Simulation summary

Cu2RuO4 (No. 74); r2SCAN; largest atomic moment 1.28 μB; magnetisation 0.31 T; size of the spin polarisation at Fermi level 100 %
Ca2MnAl3 (P63/mmc); r2SCAN; largest atomic moment 3.79 μB; magnetisation 0.00 T; size of the spin polarisation at Fermi level 0.00 %; lead of parallel spins over the best other order -10 meV per magnetic atom
CaFeSn(PO4)3 (No. 161); r²SCAN+U; largest atomic moment 4.05 μB; magnetisation 0.00 T; lead of parallel spins over the best other order -17 meV per magnetic atom
CaIrO3F (No. 14); r2SCAN; largest atomic moment 0.61 μB; magnetisation 0.00 T; lead of parallel spins over the best other order -69 meV per magnetic atom